Simulation summary

Calculations on Zr2S3 (R-3) with OFR2 yield a mean density of states in a window of roughly ±0.4 eV centred on EF of 0.448 states/eV per atom.
With HSE06, we obtain for a neutral vacancy on the Zn sublattice (VZn) in rhombohedral BaRh2Zn (R3m) (32-atom simulation cell) a mean density of states in a window of roughly ±0.4 eV centred on EF of 0.611 states/eV per atom.
Calculations on Y4HfN5 (I4/m) with HSE06 yield a mean density of states in a window of roughly ±0.4 eV centred on EF of 0.120 states/eV per atom.
Calculations on a neutral Rh vacancy in Sc3RhAu2 (P4/mmm) (24-atom cell) with r²SCAN yield a mean density of states in a window of roughly ±0.4 eV centred on EF of 0.701 states/eV per atom.
Calculations on W4MoGe5Si5 (Cm) with HSE06 yield a mean density of states in a window of roughly ±0.4 eV centred on EF of 0.096 states/eV per atom.
Calculations on Ti3InS6 (R-3) with HSE06 (remark: doubtful) yield a mean density of states in a window of roughly ±0.4 eV centred on EF of 0.285 states/eV per atom.
With r2SCAN-L, we obtain for a neutral Si-on-C antisite (next to 1 C) in GeSi8C3 (Pmm2) (24-atom cell) a mean density of states in a window of roughly ±0.4 eV centred on EF of 0.075 states/eV per atom.
Calculations on As substituting for Ge in Zr4NiGe (I422) (1 in 4) with r²SCAN yield a mean density of states in a window of roughly ±0.4 eV centred on EF of 1.030 states/eV per atom.
With r2SCAN+D4, we obtain for a neutral vacancy on the La sublattice (VLa) (site 3 of 3) in tetragonal La7Bi2SbN2 (I4/mmm) (24-atom simulation cell) a mean density of states in a window of roughly ±0.4 eV centred on EF of 0.695 states/eV per atom.
With GGA-PBEsol, we obtain for Cl substituting for O in Zr3O (P6322) (1 in 6) a mean density of states in a window of roughly ±0.4 eV centred on EF of 0.702 states/eV per atom.
Calculations on a neutral vacancy on the Mg sublattice (VMg) (site 2 of 7) in orthorhombic Mg14NiSn (Amm2) (32-atom simulation cell) with r2SCAN+rVV10 yield a mean density of states in a window of roughly ±0.4 eV centred on EF of 0.373 states/eV per atom.
Calculations on tetragonal IrNiCuGa3 (P4mm) with v2-sregTM yield a mean density of states in a window of roughly ±0.4 eV centred on EF of 0.315 states/eV per atom.